* Fe2Co2NiIrAl2 (space group P-4m2): r²SCAN Fe 3d contribution to N(E$_{F}$) in states per eV per Fe atom 0.39, Co 3d contribution to N(E$_{F}$) in states per eV per Co atom 0.19, Ni 3d contribution to N(E$_{F}$) in states per eV per Ni atom 0.71, Ir 5d contribution to N(E$_{F}$) in states per eV per Ir atom 0.30, Al 3p contribution to N(E$_{F}$) in states per eV per Al atom 0.21
* Zr5CoPt2 (space group Pbam): r²SCAN Zr 4d contribution to N(E$_{F}$) in states per eV per Zr atom 0.96, Co 3d contribution to N(E$_{F}$) in states per eV per Co atom 0.32, Pt 5d contribution to N(E$_{F}$) in states per eV per Pt atom 0.22
* Ni8 P2 Pt1 (space group Cm): r²SCAN Ni 3d contribution to N(E$_{F}$) in states per eV per Ni atom 0.79, Pt 5d contribution to N(E$_{F}$) in states per eV per Pt atom 1.06, P 3p contribution to N(E$_{F}$) in states per eV per P atom 0.24
* Hf4 Ni1 P1 (space group P4/mcc): r²SCAN Hf 5d contribution to N(E$_{F}$) in states per eV per Hf atom 0.88, Ni 3d contribution to N(E$_{F}$) in states per eV per Ni atom 0.28, P 3p contribution to N(E$_{F}$) in states per eV per P atom 0.096
* Ag1 Cs3 Po1 (space group P6$_{3}$/m): r2SCAN+rVV10 Ag 4d contribution to N(E$_{F}$) in states per eV per Ag atom 0.006, Po 6p contribution to N(E$_{F}$) in states per eV per Po atom 0.10
* Rh5IrPt6 (space group Immm): r²SCAN Rh 4d contribution to N(E$_{F}$) in states per eV per Rh atom 1.74, Ir 5d contribution to N(E$_{F}$) in states per eV per Ir atom 1.53, Pt 5d contribution to N(E$_{F}$) in states per eV per Pt atom 1.30
* Ba2AgGa2 (space group C2/m): r²SCAN Ba 5d contribution to N(E$_{F}$) in states per eV per Ba atom 0.52, Ag 4d contribution to N(E$_{F}$) in states per eV per Ag atom 0.048, Ga 4s contribution to N(E$_{F}$) in states per eV per Ga atom 0.023, Ga 4p contribution to N(E$_{F}$) in states per eV per Ga atom 0.71
* Ge4 Pt2 Y3 (space group C2/m): r²SCAN Y 4d contribution to N(E$_{F}$) in states per eV per Y atom 0.51, Pt 5d contribution to N(E$_{F}$) in states per eV per Pt atom 0.23, Ge 4s contribution to N(E$_{F}$) in states per eV per Ge atom 0.017, Ge 4p contribution to N(E$_{F}$) in states per eV per Ge atom 0.27
* Ir1 Ti2 V1 (space group Ama2): r²SCAN Ti 3d contribution to N(E$_{F}$) in states per eV per Ti atom 0.82, V 3d contribution to N(E$_{F}$) in states per eV per V atom 1.07, Ir 5d contribution to N(E$_{F}$) in states per eV per Ir atom 0.29
* S3 Ti8 (space group C2/m): r²SCAN Ti 3d contribution to N(E$_{F}$) in states per eV per Ti atom 0.93, S 3p contribution to N(E$_{F}$) in states per eV per S atom 0.041
* In1 Ni3 Sc3 (space group Cmcm): r²SCAN Sc 3d contribution to N(E$_{F}$) in states per eV per Sc atom 0.58, Ni 3d contribution to N(E$_{F}$) in states per eV per Ni atom 0.45, In 5s contribution to N(E$_{F}$) in states per eV per In atom 0.017, In 5p contribution to N(E$_{F}$) in states per eV per In atom 0.47
* Ge3 La2 Zn1 (space group Pmm2): r²SCAN La 5d contribution to N(E$_{F}$) in states per eV per La atom 0.48, La 4f contribution to N(E$_{F}$) in states per eV per La atom 0.078, Zn 3d contribution to N(E$_{F}$) in states per eV per Zn atom 0.009, Ge 4s contribution to N(E$_{F}$) in states per eV per Ge atom 0.048, Ge 4p contribution to N(E$_{F}$) in states per eV per Ge atom 0.14
* Bi2 Cd1 (space group I4/mmm): r2SCAN+rVV10 Cd 4d contribution to N(E$_{F}$) in states per eV per Cd atom 0.005, Bi 6s contribution to N(E$_{F}$) in states per eV per Bi atom 0.026, Bi 6p contribution to N(E$_{F}$) in states per eV per Bi atom 0.48
* Au2 Ba8 Ni1 Pd1 (space group P2/m): r²SCAN Ba 5d contribution to N(E$_{F}$) in states per eV per Ba atom 0.54, Ni 3d contribution to N(E$_{F}$) in states per eV per Ni atom 0.11, Pd 4d contribution to N(E$_{F}$) in states per eV per Pd atom 0.038, Au 5d contribution to N(E$_{F}$) in states per eV per Au atom 0.017
* B24 La1 Sr3 (space group Cmmm): r²SCAN Sr 4d contribution to N(E$_{F}$) in states per eV per Sr atom 0.11, La 5d contribution to N(E$_{F}$) in states per eV per La atom 0.29, La 4f contribution to N(E$_{F}$) in states per eV per La atom 0.064, B 2p contribution to N(E$_{F}$) in states per eV per B atom 0.031
* Ni9Cu2Zn (space group P4/mmm): r²SCAN Ni 3d contribution to N(E$_{F}$) in states per eV per Ni atom 0.82, Cu 3d contribution to N(E$_{F}$) in states per eV per Cu atom 0.26, Zn 3d contribution to N(E$_{F}$) in states per eV per Zn atom 0.020
* B4 Gd1 Ir4 (space group P4$_{2}$/n): r²SCAN Gd 5d contribution to N(E$_{F}$) in states per eV per Gd atom 0.24, Gd 4f contribution to N(E$_{F}$) in states per eV per Gd atom 0.028, Ir 5d contribution to N(E$_{F}$) in states per eV per Ir atom 0.32, B 2p contribution to N(E$_{F}$) in states per eV per B atom 0.083
* Ag3 Pd4 Pt1 (space group C2/m): r²SCAN Pd 4d contribution to N(E$_{F}$) in states per eV per Pd atom 1.35, Pt 5d contribution to N(E$_{F}$) in states per eV per Pt atom 1.55, Ag 4d contribution to N(E$_{F}$) in states per eV per Ag atom 0.11
* Al4 Pt4 Sr3 (space group Cmcm): r²SCAN Sr 4d contribution to N(E$_{F}$) in states per eV per Sr atom 0.43, Pt 5d contribution to N(E$_{F}$) in states per eV per Pt atom 0.21, Al 3p contribution to N(E$_{F}$) in states per eV per Al atom 0.56
* Ba1 Co1 Ga1 Zn2 (space group P4/mmm): r²SCAN Ba 5d contribution to N(E$_{F}$) in states per eV per Ba atom 0.70, Co 3d contribution to N(E$_{F}$) in states per eV per Co atom 0.37, Zn 3d contribution to N(E$_{F}$) in states per eV per Zn atom 0.007, Ga 4s contribution to N(E$_{F}$) in states per eV per Ga atom 0.011, Ga 4p contribution to N(E$_{F}$) in states per eV per Ga atom 0.16
* InGa5 (space group P4/mmm): r²SCAN In 5s contribution to N(E$_{F}$) in states per eV per In atom 0.13, In 5p contribution to N(E$_{F}$) in states per eV per In atom 0.22, Ga 4s contribution to N(E$_{F}$) in states per eV per Ga atom 0.12, Ga 4p contribution to N(E$_{F}$) in states per eV per Ga atom 0.25
* Hf2 In1 Rh3 (space group P4/mmm): r²SCAN Hf 5d contribution to N(E$_{F}$) in states per eV per Hf atom 0.46, Rh 4d contribution to N(E$_{F}$) in states per eV per Rh atom 0.48, In 5s contribution to N(E$_{F}$) in states per eV per In atom 0.094, In 5p contribution to N(E$_{F}$) in states per eV per In atom 0.26
* BaCrTe3 (space group Pbcm): r2SCAN+rVV10 Ba 5d contribution to N(E$_{F}$) in states per eV per Ba atom 0.048, Cr 3d contribution to N(E$_{F}$) in states per eV per Cr atom 0.18, Te 5s contribution to N(E$_{F}$) in states per eV per Te atom 0.009, Te 5p contribution to N(E$_{F}$) in states per eV per Te atom 0.22
* Ir1 La1 Mg2 (space group Cmcm): r²SCAN La 5d contribution to N(E$_{F}$) in states per eV per La atom 1.11, La 4f contribution to N(E$_{F}$) in states per eV per La atom 0.15, Ir 5d contribution to N(E$_{F}$) in states per eV per Ir atom 0.50
* As1 Sb1 Sn2 (space group R3m): r2SCAN+rVV10 Sn 5s contribution to N(E$_{F}$) in states per eV per Sn atom 0.095, Sn 5p contribution to N(E$_{F}$) in states per eV per Sn atom 0.22, Sb 5s contribution to N(E$_{F}$) in states per eV per Sb atom 0.016, Sb 5p contribution to N(E$_{F}$) in states per eV per Sb atom 0.58, As 4s contribution to N(E$_{F}$) in states per eV per As atom 0.035, As 4p contribution to N(E$_{F}$) in states per eV per As atom 0.30
* Mn11Si5 (space group Pm-3m): r²SCAN Mn 3d contribution to N(E$_{F}$) in states per eV per Mn atom 0.70, Si 3p contribution to N(E$_{F}$) in states per eV per Si atom 0.046
* Ti2Ni9In (space group P4/mmm): r²SCAN Ti 3d contribution to N(E$_{F}$) in states per eV per Ti atom 0.16, Ni 3d contribution to N(E$_{F}$) in states per eV per Ni atom 0.55, In 5s contribution to N(E$_{F}$) in states per eV per In atom 0.035, In 5p contribution to N(E$_{F}$) in states per eV per In atom 0.090
* Bi1 Sc1 Se1 (space group P4/nmm): r2SCAN+rVV10 Bi 6s contribution to N(E$_{F}$) in states per eV per Bi atom 0.031, Bi 6p contribution to N(E$_{F}$) in states per eV per Bi atom 0.32, Sc 3d contribution to N(E$_{F}$) in states per eV per Sc atom 0.90, Se 4p contribution to N(E$_{F}$) in states per eV per Se atom 0.074
* Pd5 Sn1 Y1 (space group P4/mmm): r²SCAN Y 4d contribution to N(E$_{F}$) in states per eV per Y atom 0.20, Pd 4d contribution to N(E$_{F}$) in states per eV per Pd atom 0.056, Sn 5s contribution to N(E$_{F}$) in states per eV per Sn atom 0.075, Sn 5p contribution to N(E$_{F}$) in states per eV per Sn atom 0.21
* La2Rh4InSn3 (space group P-4m2): r²SCAN Sn 5p contribution to N(E$_{F}$) in states per eV per Sn atom 0.48
* Sr8MgAu2 (space group C2/m): r²SCAN Sr 4d contribution to N(E$_{F}$) in states per eV per Sr atom 0.86, Au 5d contribution to N(E$_{F}$) in states per eV per Au atom 0.042
* Al2 Ca1 Pd4 Y1 (space group P$\bar{6}$m2): r²SCAN Ca 3d contribution to N(E$_{F}$) in states per eV per Ca atom 0.33, Y 4d contribution to N(E$_{F}$) in states per eV per Y atom 0.75, Pd 4d contribution to N(E$_{F}$) in states per eV per Pd atom 0.16, Al 3p contribution to N(E$_{F}$) in states per eV per Al atom 0.69